DFT results

- NiRhMo2 in Pmmm, no. 47, neutral Ni-on-Mo antisite, supercell of 32 atoms: r2SCAN average outward relaxation of the first-neighbor shell around the defect -0.029 Å, maximum change in position of a host atom 0.046 Å
- FeNi4, (100) film, about 7 Å thick ({211} on the underlying cubic axes), with Pt for the outermost Ni: PBEsol vacuum work function 5.36 eV
- TaSc8 in I4/mmm, no. 139, neutral H interstitial, supercell of 27 atoms: PBEsol density of states N(E) averaged over approximately EF ± 0.4 eV 1.431 states/eV per atom
- CaO2 (calcium peroxide) in Pna21, no. 33, (100) face, d_slab = 10.5 Å: r2SCAN electron affinity 1.19 eV
- Ag3Au(001) surface in Cmcm, no. 63, d_slab = 9.4 Å: PBEsol (remark: doubtful: the k-mesh, or the interpolation on it, may be too coarse) vacuum work function 4.65 eV
- Au4Ti(101) surface in I4/m, no. 87, d_slab = 6.7 Å: PBEsol vacuum work function 5.11 eV
- Au2Pd9Pt in P4/mmm, no. 123, neutral vacant Pd site (site 1 of 4), 24-atom supercell, elemental reference states: TM (remark: doubtful: it includes the strain energy of another functional's geometry) energy of formation 1.63 eV
- Al2Y4La(10-11) surface in R-3m, no. 166, d_slab = 13.5 Å: PBEsol density of states N(E) averaged over approximately EF ± 0.2 eV 1.477 states/eV per atom
- Hg3MgTe4 in I-42m, no. 121, Ga at the Hg position (site 1 of 2), sublattice concentration 1/12: r2SCAN lattice constant a 6.545 Å, lattice parameter c 13.09 Å, avg. dopant–NN distance (4 neighbors) 2.708 Å, change in cell volume per atom -0.018 %
- Ti2TaP in Cmcm: r2SCAN ΔEf -0.86 eV/atom
- PtS in P42/mmc, Mo substituting for Pt, 1 in 16: r²SCAN+rVV10 (remark: doubtful: the cell's symmetry or starting geometry may have kept it from a lower structure) ΔE_sub 2.36 eV
- GaTiHfSi2 in Cm, no. 8: PBEsol+DMFT largest screened d-shell local moment in the paramagnetic phase 0.152 μB, maximum instantaneous local moment of a d shell 1.638 μB, effective mass enhancement 1.101
- GaInSe2 in Pmm2, no. 25: HSE06+D3 lattice constant a 3.889 Å, unit cell dimension b 16.80 Å, lattice parameter c 6.780 Å, D_calc 5.133 g/cm^3, average nearest-neighbor distance 2.511 Å, average interlayer distance d 8.402 Å
- LaSeCl(100) surface in Pnma, no. 62, d_slab = 11.3 Å: LDA VBM depth below vacuum 5.95 eV
- CoMgO3 in R-3, no. 148, N at the O position, sublattice concentration 1/24: r2SCAN cell spin magnetic moment 7 μB, largest on-site spin moment 0.919 μB
- CoFrF3 in P63/mmc, no. 194, Cu at the Co position, sublattice concentration 1/6: r2SCAN (remark: doubtful: the cell's symmetry or starting geometry may have kept it from a lower structure) avg. dopant–NN distance (6 neighbors) 2.096 Å